An O atom (bonded to 1 In and 2 Ga; to 1 In, 1 Ga and 1 Zn without the defect; 2.60 Å from the defect) at an O vacancy (charge +2; the missing O was bonded to 1 In, 1 Ga and 1 Zn; nearest metals Ga at 2.1 Å, In at 2.5 Å, Zn at 2.5 Å, In at 3.3 Å and Ga at 3.4 Å) in low-density amorphous structure of InGaZnO4 at 4.75 grams per cubic centimetre was studied in r2SCAN (remark: not checked against measurements; a learned potential made the glass; without the cell's charged background, about 0.2 eV higher per unit of positive charge; with the core hole its sign may differ), where its initial-state O 1s core-level binding energy shift relative to the O average in the defect-free film equals 0.18 eV and its initial-state ΔBE(O 1s) vs. the same atom without the defect equals 0.33 eV.